Calculated properties

Compound; Symmetry; System; Theory; Remark; Result; experiment
orthorhombic Cu₃O₅Sr₂; Cmmm, orthorhombic; -; PBEsol; -; near-Fermi-level density of states (DOS, window half-width ≈ 0.2 eV) 0.318 states/eV per atom; -
NpPd2Si2; I4/mmm; +3.6% biaxial strain in the (110) plane; r²SCAN; not the ground state; "near-Fermi-level density of states (DOS, window half-width ≈ 0.2 eV) 0.673 states/eV per atom; spin polarization near the Fermi level 21.21 %; strain energy per atom 25.68 meV/atom; ⟨σ∥⟩ (tension positive) 6.476 GPa"; -
cubic NbRu₂Zn; Fm3̄m, cubic; -; LDA; -; "near-Fermi-level density of states (DOS, window half-width ≈ 0.2 eV) 0.849 states/eV per atom; mean Fermi speed 3.617 10⁵ m/s"; -
orthorhombic AgAu₂In; Cmc2₁, orthorhombic; -; rev-vdW-DF2; -; near-Fermi-level density of states (DOS, window half-width ≈ 0.2 eV) 0.294 states/eV per atom; -
distorted 1T-niobium(IV) telluride; -; +3% biaxial strain in the (010) plane; WC; -; near-Fermi-level density of states (DOS, window half-width ≈ 0.2 eV) 0.461 states/eV per atom; -
TiTa4Mn5; P4/mmm; -; LAK; -; near-Fermi-level density of states (DOS, window half-width ≈ 0.2 eV) 0.491 states/eV per atom; -
tetragonal Ga₅RhU; P4/mmm, tetragonal; +2.4% uniaxial strain along [100]; HSE06; -; "near-Fermi-level density of states (DOS, window half-width ≈ 0.2 eV) 0.408 states/eV per atom; strain energy per atom 4.214 meV/atom; stress along the uniaxial loading direction (positive for tension) 3.986 GPa"; -
tetragonal CoHf₄Zr; P4/mmm, tetragonal; +1.2% uniaxial strain along [001]; PBEsol; -; "near-Fermi-level density of states (DOS, window half-width ≈ 0.2 eV) 1.054 states/eV per atom; strain energy per atom 0.856 meV/atom; stress along the uniaxial loading direction (positive for tension) 1.000 GPa"; -
tetragonal PuSi₂ (plutonium disilicide); I4₁/amd, tetragonal; -; r²SCAN; "not the ground state; doubtful: the cell isn't fully relaxed"; "near-Fermi-level density of states (DOS, window half-width ≈ 0.2 eV) 1.651 states/eV per atom; spin polarization near the Fermi level 69.71 %; largest local spin magnetic moment μ_spin 5.198 μB"; -
cubic CoTi; Pm3̄m, cubic; -1.2% uniaxial strain along [111]; r²SCAN; -; "near-Fermi-level density of states (DOS, window half-width ≈ 0.2 eV) 0.586 states/eV per atom; mean Fermi speed 4.316 10⁵ m/s; spin polarization near the Fermi level 68.33 %; largest local spin magnetic moment μ_spin 1.391 μB"; -
rhombohedral LiS₂Tm; R3̄m, rhombohedral; -; PBEsol; -; "near-Fermi-level density of states (DOS, window half-width ≈ 0.2 eV) 2.178 states/eV per atom; mean Fermi speed 0.579 10⁵ m/s; spin polarization near the Fermi level -92.97 %; largest local spin magnetic moment μ_spin 1.659 μB"; -
trigonal CFe₆N₂; P3̄1m, trigonal; at 10 GPa; rSCAN; -; "near-Fermi-level density of states (DOS, window half-width ≈ 0.2 eV) 0.909 states/eV per atom; spin polarization near the Fermi level -33.89 %; largest local spin magnetic moment μ_spin 1.905 μB"; -
monoclinic ordered ZrS₁.₅Se₀.₅; Cm, monoclinic; -; r2SCAN+D3(BJ); -; near-Fermi-level density of states (DOS, window half-width ≈ 0.2 eV) 0.209 states/eV per atom; -
YAu4Li2; I4/mmm; on the lattice of YAu4Ag2; PBEsol; -; near-Fermi-level density of states (DOS, window half-width ≈ 0.2 eV) 0.459 states/eV per atom; -
ErPdBi; F-43m; -; MS-B86bl; -; "near-Fermi-level density of states (DOS, window half-width ≈ 0.2 eV) 2.657 states/eV per atom; mean Fermi speed 0.507 10⁵ m/s; spin polarization near the Fermi level -94.21 %; largest local spin magnetic moment μ_spin 2.718 μB"; -
tetragonal SbSrZr; I4/mmm, tetragonal; -; PBEsol; -; near-Fermi-level density of states (DOS, window half-width ≈ 0.2 eV) 0.928 states/eV per atom; -
Ti5Ga; Cmmm; on the lattice of Ti5Sn; HSE06; -; near-Fermi-level density of states (DOS, window half-width ≈ 0.2 eV) 0.928 states/eV per atom; -
rhombohedral Al₄Ni₂Ru; R3m, rhombohedral; -; optB88-vdW; doubtful: the average over energy may be far from the value at the Fermi level itself, and can even change the other way; near-Fermi-level density of states (DOS, window half-width ≈ 0.2 eV) 0.682 states/eV per atom; -
tetragonal CoFe₂Zr₃; P4/mmm, tetragonal; -; PBEsol; -; "near-Fermi-level density of states (DOS, window half-width ≈ 0.2 eV) 0.741 states/eV per atom; spin polarization near the Fermi level 34.70 %; largest local spin magnetic moment μ_spin 0.495 μB; magnetocrystalline anisotropy energy (positive for an easy axis) 0.001 meV/atom; E_MCA/V (easy axis positive) 0.008 MJ/m³; atomic orbital magnetic moment (most magnetic element) 0.009 μB"; -
hexagonal MnS₂ (manganese disulphide); P6₃mc, hexagonal; -2.4% biaxial strain in the (0001) plane; rev-vdW-DF2; -; "near-Fermi-level density of states (DOS, window half-width ≈ 0.2 eV) 0.485 states/eV per atom; spin polarization near the Fermi level -15.55 %; largest local spin magnetic moment μ_spin 2.616 μB; magnetocrystalline anisotropy energy (positive for an easy axis) -0.045 meV/atom; E_MCA/V (easy axis positive) -0.420 MJ/m³; atomic orbital magnetic moment (most magnetic element) -0.001 μB"; unstrained MnS2 (pyrite, Pa-3): ordered moment = 5 μB (for Mn)
monoclinic S₂Sc₃Te₂; C2/m, monoclinic; -; N12; -; near-Fermi-level density of states (DOS, window half-width ≈ 0.2 eV) 0.476 states/eV per atom; -
rhombohedral BiF₆Mn; R3̄, rhombohedral; on the lattice of BiRuF6; PBEsol; -; "near-Fermi-level density of states (DOS, window half-width ≈ 0.2 eV) 0.412 states/eV per atom; spin polarization near the Fermi level 100 %; largest local spin magnetic moment μ_spin 3.656 μB"; -
monoclinic CdPd₅; C2/m, monoclinic; -; r2SCAN+SOC; -; near-Fermi-level density of states (DOS, window half-width ≈ 0.2 eV) 1.282 states/eV per atom; -
tetragonal Pt₈Ti; I4/mmm, tetragonal; +1% uniaxial strain along [001]; r²SCAN; -; "near-Fermi-level density of states (DOS, window half-width ≈ 0.2 eV) 0.895 states/eV per atom; strain energy per atom 0.736 meV/atom; stress along the uniaxial loading direction (positive for tension) 1.666 GPa"; -